Calculations on Ba3O9Sn2Zr (No. 65) with r²SCAN yield a me* of 0.33 m0.